Computed values

We ran DFT-r2SCAN on Ti-substituted ZnO (P63mc, Zn-site dopant fraction 6.25%, dopant concentration 2.6×10²¹ cm⁻³) (periodic array of neutral dopants, at the undoped r2SCAN lattice, site symmetry m, no spin-orbit coupling) (remark: not checked against measurements; another form is close in energy, and other methods may prefer it) and found that its zone-folding-corrected Fermi velocity ratio v_F(doped)/v_F(undoped band) is 0.94, its Fermi-surface spectral weight of the unfolded band is 88 %, its proportion of the band's wavefunction weight on Ti sites at E = E_F is 8.9 % and its projected weight of the undoped band on the atom to be replaced, at the Fermi surface is 2.6 %.